Simulation summary

[r²SCAN] MgNi2In in P4/mmm, no. 123: formation energy = -0.16 eV per atom
[r²SCAN] La12Fe6Sb in Im-3: formation energy = 0.01 eV per atom
[r²SCAN] Sr3Sn4Sb in I4/mcm, no. 140: formation energy = -0.74 eV per atom
[r²SCAN] SrLa2WO7 in P21/c: formation energy = -3.28 eV per atom
[r2SCAN+rVV10] Ca4Ag3Bi8 in P-4m2: formation energy = -0.43 eV per atom
[r²SCAN] Sr2Cu4Sn3Ge in P-4m2, no. 115: formation energy = -0.33 eV per atom
[r2SCAN+rVV10] Ta2VSe2S4 in Cm, no. 8: formation energy = -1.09 eV per atom
[r2SCAN+rVV10] ordered LaTe0.5S0.5 in R-3m, no. 166: formation energy = -2.15 eV per atom
[r²SCAN] Tutton salt Cs2Zn(SO4)2·6H2O: formation energy = -1.39 eV per atom
[r²SCAN] Sr2NiAgSn4 in Amm2: formation energy = -0.49 eV per atom
[r²SCAN] Ti2AuIn in Pmmm: formation energy = -0.37 eV per atom
[r2SCAN+U] K2MoF6 in P-3m1, no. 164: formation energy = -2.99 eV per atom